{"formula": "(100)-oriented CoIr3 surface", "sg": "Imm2, orthorhombic", "case": "5.4 Å film", "xc": "MACE-MPA-0 (machine-learned potential)", "γ_surf [J m-2]": 2.76}
{"formula": "Ag3Sn", "sg": "P63/mmc", "case": "(0001) surface, 7.1 Å film", "xc": "PET-MAD-S 1.6 (machine-learned potential)", "γ_surf [J m-2]": 0.72}